[DFT (r2SCAN)] Al2Sc3Ge4 (C2/m, No. 12): ΔE_f = -0.61 eV atom⁻¹
[r²SCAN+rVV10] Cd3Cs2Cl8 (C2/m, No. 12): ΔE_f = -1.71 eV atom⁻¹
[DFT (r2SCAN)] In6PdSr (P4/mmm, No. 123): ΔE_f = -0.44 eV atom⁻¹
[r²SCAN+rVV10] Rb3AlP2 (Ibam): ΔE_f = -0.60 eV atom⁻¹
[DFT (r2SCAN)] Zn2Au2Ag (C2/m, No. 12): ΔE_f = -0.17 eV atom⁻¹
[r²SCAN+rVV10] PdCs3Cl5 (P4/mbm, No. 127): ΔE_f = -1.83 eV atom⁻¹
[DFT (r2SCAN)] Pd5NiSe (P4/mmm, No. 123): ΔE_f = -0.09 eV atom⁻¹
[r²SCAN+U] CrCmTeO6 (P-31c, No. 163): ΔE_f = -2.32 eV atom⁻¹
[DFT (r2SCAN)] CaAlSn (Pnma): ΔE_f = -0.43 eV atom⁻¹
[r²SCAN+rVV10] TlRb2CsBr4 (P2/m, No. 10): ΔE_f = -1.72 eV atom⁻¹
[DFT (r2SCAN)] ScMg2Au2 (Pmmn): ΔE_f = -0.58 eV atom⁻¹
[DFT (r2SCAN)] Au2PtFe (P4mm, No. 99): ΔE_f = -0.08 eV atom⁻¹
[DFT (r2SCAN)] YCo4 (I4/mmm): ΔE_f = -0.05 eV atom⁻¹
[DFT (r2SCAN)] V5NaS8 (Cm, No. 8): ΔE_f = -1.25 eV atom⁻¹
[r²SCAN+U] RhMnNi2O6 (R3, No. 146): ΔE_f = -1.30 eV atom⁻¹
[DFT (r2SCAN)] InAgBa (Pnma, No. 62): ΔE_f = -0.43 eV atom⁻¹
[DFT (r2SCAN)] ScCoGa2 (Pnma): ΔE_f = -0.48 eV atom⁻¹
[DFT (r2SCAN)] Sn2IrNiSr (I-4m2, No. 119): ΔE_f = -0.39 eV atom⁻¹
[r²SCAN+rVV10] CdBaRb2As2 (Pmc2_1, No. 26): ΔE_f = -0.78 eV atom⁻¹
[r²SCAN+rVV10] C16H40CuN14 (I4/m, No. 87): ΔE_f = -0.04 eV atom⁻¹
[DFT (r2SCAN)] Ga2InY2 (P4/mbm, No. 127): ΔE_f = -0.75 eV atom⁻¹
[r²SCAN+rVV10] TiCsP2S8 (Cc, No. 9): ΔE_f = -0.84 eV atom⁻¹
[r²SCAN+rVV10] C12H14CdN4O7S (Cc, No. 9): ΔE_f = -0.23 eV atom⁻¹
[r²SCAN+rVV10] C4H9N (P21/c): ΔE_f = -0.14 eV atom⁻¹